the CsKPtCl<sub>3</sub>Br<sub>3</sub>(11-20) surface [No. 160] (film 7.5 angstroms in thickness) was studied in DFT (PBEsol) (remark: doubtful: it includes the strain energy of another functional's geometry), where its surface energy per unit area equals 0.10 J m-2.

The (10-10) surface of SrCaMg4 [P63mc] (5.5 Å film) was studied in PET-MAD-S 1.6 (machine-learned potential), where its surface energy per unit area equals 0.62 J m-2.

the MgLaAuAl(110) surface [No. 216] (film 7.6 angstroms in thickness) was studied in DFT (PBE), where its surface energy per unit area equals 0.81 J m-2.

Within DFT (PBE), the (0001) face of low quartz (SiO<sub>2</sub>) (film 12.7 angstroms in thickness) (remark: doubtful: it includes the strain energy of another functional's geometry) is found to have a surface energy per unit area of 2.29 J m-2. In the lab, SiO2 (quartz, P3121) shows a mean surface energy of 0.78 J/m² (powder).

The (100) surface of Si5C2Ge3 [I-4m2] (7.1 Å film) was studied in DFT (PBE), where its surface energy per unit area equals 0.87 J m-2.

the CaF<sub>2</sub>(010) surface [No. 26] (film 12.5 angstroms in thickness) was studied in r2SCAN meta-GGA, where its surface energy per unit area equals 0.79 J m-2. As measured, CaF2 (fluorite, Fm-3m) has a surface energy of 0.45 J/m² (controlled cleavage).

Within MACE-MPA-0 (machine-learned potential), the L12 ScIn<sub>3</sub>(111) surface [No. 221] (film 5.1 angstroms in thickness) is found to have a surface energy per unit area of 0.64 J m-2.

the TiO<sub>2</sub>(10-11) surface [No. 152] (film 3.9 angstroms in thickness) was studied in Buckingham (force field), where its surface energy per unit area equals 0.64 J m-2. As measured, TiO2 (rutile, P42/mnm) has a mean surface energy of 2.2 J/m² (surface enthalpy).

Within DFT (PBE), the (001) surface of orthorhombic CoTe2 [Pnnm] (5.9 Å film) is found to have a surface energy per unit area of 0.55 J m-2.

The (010) surface of MgZn3O4 [Amm2] (7.8 Å film) was studied in PBE+D3(BJ) (remark: doubtful: it includes the strain energy of another functional's geometry), where its surface energy per unit area equals 3.15 J m-2.

Within SevenNet-0 (machine-learned potential), SSb2SeTe(0 1 0) surface [P21/m] (6.1 Å thin film) (remark: doubtful: the cell's symmetry or starting geometry may have kept it from a lower structure) is found to have a surface energy per unit area of 0.22 J m-2.

Within revTPSS, the ordered AlP<sub>0.8</sub>As<sub>0.2</sub>(100) surface [No. 82] (film 17.6 angstroms in thickness) (remark: doubtful: it includes the strain energy of another functional's geometry) is found to have a surface energy per unit area of 1.47 J m-2.